Q: What does HSE12s give for CaSc4NiO8 in R3m?
A: The calculated widest gap in the density of states around E_F is 5.576 eV, the calculated energy gap between occupied and unoccupied states is 5.576 eV and the maximum spin magnetic moment on a single atom is 1.773 μ_B.

Q: What does rVV10 give for a 2D slab of PoHgSe2 in C2/m (1 layer thick) (remark: doubtful)?
A: The hole conductivity effective mass (directional harmonic mean) is 3.347 m_e.

Task: estimate the r²SCAN result for a slab model of the (100) surface of Fe5Rh (around 13 angstroms thick, outermost iron swapped out for osmium).
Answer: workfunction 5.22 eV

Q: What does PET-OMat-S (machine-learned potential) give for the (11-20) surface of Ta7Mo in R-3m (6.9 Å film)?
A: The specific surface energy is 2.33 J m-2.

Q: What does GGA-PBEsol give for the (110) β-Co2As2O7 surface in C2/m (9.9 Å thick film) (remark: doubtful: the cells may differ in a second way, such as a distortion that only some of them made, so their differences needn't come from the stated change)?
A: The specific surface energy is 0.55 J m-2.

Task: estimate the TPSS result for the (100) surface of Li5CuO4 in C2/m (8.9 Å film).
Answer: electron affinity (EA) 4.43 eV

Q: What does GGA-PBEsol give for a neutral N vacancy (next to 6 Nb) in Nb3V2C2N3 in P3m1 (40-atom cell, from the pure elements)?
A: The defect formation enthalpy ΔH_f is 3.46 eV.

Q: What does HSE give for a Ga_{Zn} center (site 2 of 4) in Hg3Zn4Te7 in P1 (1/8 substitution) (remark: doubtful: it includes the strain energy of another functional's geometry)?
A: The substitution energy is 1.22 eV.

Task: estimate the r²SCAN result for the (100) HfNb4N5 surface in I4/m (7.0 Å thick film).
Answer: density of states within about 0.2 eV of the Fermi energy 0.400 states/eV per atom

Task: estimate the PBEsol0 result for Hg6Zn3TeS5Se3 in Cm (pair in the far arrangement) (remark: doubtful: it includes the strain energy of another functional's geometry).
Answer: E_int of the pair (< 0 for attraction) -0.165 eV

Q: What does GGA-PBEsol give for Ti2NbSb in P4/mmm?
A: The lowest optical phonon frequency at Γ (imaginary shown as negative) is 141.7 cm⁻¹.

Q: What does HSE give for an Al_{In} center in Mg6In2N in P4/mmm (1/8 substitution)?
A: The density of states within about 0.4 eV of the Fermi energy is 0.270 states/eV per atom.

Q: What does SCAN+rVV10 give for O substituting for N (site 4 of 6) in Hf3Ta2NbN6 in P3m1 (1 in 24)?
A: The density of states within about 0.4 eV of the Fermi energy is 0.278 states/eV per atom.

Q: What does GGA-PBEsol give for SrTiSb2 in R-3m?
A: The single-crystal elastic constant C13 is 46.78 GPa, the single-crystal elastic constant C33 is 88.70 GPa, the single-crystal elastic constant C44 is 45.40 GPa, the Poisson's ratio ν_H in the Hill approximation is 0.294, the polycrystalline longitudinal elastic wave velocity v_l is 4.009 km s⁻¹ and the transverse acoustic velocity v_T in polycrystalline form is 2.165 km s⁻¹.

Q: What does GGA-PBEsol give for La2Mn5B4 in Fmmm?
A: The density of states within about 0.4 eV of the Fermi energy is 0.710 states/eV per atom, the spin polarisation near the Fermi level is -44.05 % and the maximum spin magnetic moment on a single atom is 1.975 μ_B.

Task: estimate the DFT-LDA result for a V_{I}^{×} center (site 1 of 2) in a sheet of ZrI2 (supercell size: 36 atoms).
Answer: total magnetic moment per cell 1 μ_B and maximum spin magnetic moment on a single atom 0.335 μ_B